DFT results

crystal  case  functional  remark  result
gas-phase dissociative ionization e⁻ + GaH2(NEtMe) → GaH(NEtMe) + H⁺ + 2 e⁻  -  CCSD(T)//ωB97X-D3(BJ)  not checked against measurements  thermodynamic threshold (T = 0 K) 17.11 eV
amorphous SiO2 with 4.1 OH/nm²  tetrakis(ethylmethylamido)hafnium adsorbed on a full inhibitor layer of acetic acid (bound by AcOH + OH* → C2H3O2* + H2O; 3.4 per nm²), lateral cell area: 1.45 nm²  transition-state theory on optB88-vdW//r2SCAN+rVV10  not checked against measurements; one patch of a glass that a learned potential made; the slab has a lower form; with estimated vibrations  log10 of the rate coefficient for molecular desorption in s⁻¹ at 150 °C 10.6